Calculated properties

orthorhombic Hf3CN2 [Immm, orthorhombic]
functional: r²SCAN
Hf 5d PDOS at E_F (states/eV/Hf atom): 0.38
C 2p PDOS at E_F (states/eV/C atom): 0.096
N 2p PDOS at E_F (states/eV/N atom): 0.098